Calculated properties

clean ruthenium (0001) surface, triisobutylaluminium adsorbed, surface cell area 1.57 nm² by optB88-vdW//r2SCAN+rVV10 (remark: not checked against measurements) -> energy of molecular adsorption, with negative values meaning bound -2.61 eV
amorphous SiO₂ with 4.1×10¹⁴ OH/cm², RuO4 adsorbed on a full inhibitor layer of HCOOH (bound by HCOOH + OH* → CHO2* + H2O; 4.1 per nm²), less one molecule per cell,, surface cell area 1.45 nm² by rev-vdW-DF2//r2SCAN+rVV10 (remark: not checked against measurements; one patch of a glass that a learned potential made; the slab has a lower form) -> energy of molecular adsorption, with negative values meaning bound -0.49 eV
amorphous Al₂O₃ with 7.2×10¹⁴ OH/cm², Mo(CO)6 adsorbed on a full inhibitor layer of ethanol (bound by EtOH + OH* → C2H5O* + H2O; 5.4 per nm²), surface cell area 1.11 nm² by rev-vdW-DF2//r2SCAN+rVV10 (remark: not checked against measurements; one patch of a glass that a learned potential made; the slab has a lower form) -> energy of molecular adsorption, with negative values meaning bound -0.48 eV
amorphous HfO₂ with 6.7×10¹⁴ OH/cm², WCl5 adsorbed, surface cell area 1.19 nm² by HSE06-D3(BJ)//r2SCAN+rVV10 (remark: not checked against measurements; includes a rearrangement of the surface; one patch of a glass that a learned potential made) -> energy of molecular adsorption, with negative values meaning bound -3.24 eV
amorphous Si₃N₄ film surface with NH₂ and NH site densities of 4.3 and 4.3 nm⁻², respectively, H2O adsorbed on a full inhibitor layer of benzotriazole (bound by benzotriazole + NH2* → C6H4N3* + NH3; 3.4 per nm²), surface cell area 1.16 nm² by r2SCAN+rVV10 (remark: this method missed its lab check on layers' densities and losses; one patch of a glass that a learned potential made; the slab has a lower form) -> energy of molecular adsorption, with negative values meaning bound -0.65 eV
clean tungsten (110) surface, H2 adsorbed on a full inhibitor layer of pyridine (bound by pyridine → C5H4N* + ½ H2; 4.7 per nm²), surface cell area 1.48 nm² by r2SCAN+rVV10 (remark: this method missed its lab check on layers' densities and losses) -> energy of molecular adsorption, with negative values meaning bound -0.06 eV
O-covered TiN(111) (1 ML O in the sites the next N layer would occupy), 1/3 of the O carrying H, 3-hexyne adsorbed, surface cell area 0.93 nm² by r2SCAN+rVV10 (remark: not checked against measurements) -> energy of molecular adsorption, with negative values meaning bound -0.87 eV